First-principles data

Ba2Cu2STeF2 in P4mm / PBEsol / E_f: -1.98 eV/atom
BaPdSb in P6₃/mmc / HSE06 / E_f: -1.09 eV/atom